Calculated properties

According to r2SCAN on HSE06 geometries, a Ca$_\text{Zr}$-N$_\text{O}$ pair in m-zirconium(IV) oxide (charge +2, spin 1/2, on the O site with 3 Zr at a mean 2.09 Å, about C1 symmetry, nucleus: Zr with 7 O at 2.04 to 2.49 Å, 3.41 Å from the atom with the most spin) (remark: the isotropic part lacks core polarization; in a test radical the isotropic part was over 25% off the all-electron value) has a b(⁹¹Zr) (axial hf coupling, A∥ = a + 2b) of -1.57 MHz.

According to DD-PBE0 on HSE06 geometries, a Sr$_\text{Hf}$-Vac$_\text{O}$ pair in ordered Hf$_{0.5}$Zr$_{0.5}$O$_{2}$ (space group Pc) (polar orthorhombic phase, Hf and Zr in alternate (001) planes, charge +1, spin 1/2, on the O site with 2 Hf and 1 Zr at a mean 2.11 Å, about C1 symmetry, nucleus: Zr with 7 O at 2.06 to 2.29 Å, 2.09 Å from the atom with the most spin) (remark: this charge is never the stable one; the isotropic part lacks core polarization) has a b(⁹¹Zr) (axial hf coupling, A∥ = a + 2b) of 0.49 MHz.